{"formula": "tetragonal titanium aluminum nitride TiAlN2", "sg": "I4_1/amd", "case": "Br bound to the N vacancy, Br with 3 Al + 3 Ti + 10 N neighbours", "xc": "DFT-r2SCAN", "d_min(Br-Al) [Å]": 2.28, "d_min(Br-Ti) [Å]": 2.35, "d_min(Br-N) [Å]": 2.82, "off-centre distance of bromine from the closest ideal nitrogen site (vacated) [Å]": 0.02}